With PBEsol+DMFT, we obtain for MoN (molybdenum mononitride) (R3m) a largest persistent d-electron local moment in the paramagnet of 0.131 μB, a highest instantaneous on-site magnetic moment of the d electrons of 1.661 μB and a ratio of the quasiparticle effective mass to the band mass of 1.123.